Calculated properties

L12 Ni3Sn (Pm-3m), Al substituting for Sn, 1 in 8 by BEEF-vdW -> density of states within about 0.4 eV of the Fermi energy 1.006 states/eV per atom
SrIn2Bi, slab model of the (100) surface, thickness t ≈ 10 Å (ordered-cell indices) by PBEsol (remark: doubtful) -> density of states within about 0.2 eV of the Fermi energy 0.495 states/eV per atom
In2SeS (Pmn2_1, No. 31), (110) facet, 11.4-Å-thick slab by PBEsol+D3(BJ) -> conduction band minimum below the vacuum level 4.86 eV
In3Ga3Se8 (R-3m), neutral Ga-on-Se antisite (next to 1 Ga and 3 In), 28-atom cell by AM05 -> density of states within about 0.4 eV of the Fermi energy 0.251 states/eV per atom